DFT results

Crystal  Symmetry  System  Theory  Remark  Isotropic hyperfine interaction with the ²⁹Si nucleus [MHz]  ²⁹Si dipolar hyperfine coupling T (A∥ = a_iso + 2T) [MHz]
α-quartz SiO2  P3221  Ir on Si's site, charge +2, spin 1/2, about C2 symmetry, nucleus: Si with 4 O at 1.58 to 1.74 Å, 3.2 Å from the atom with the most spin, mean of 2 alike  r²SCAN on HSE06 geometries  the isotropic part lacks core polarization  -4.06  -0.95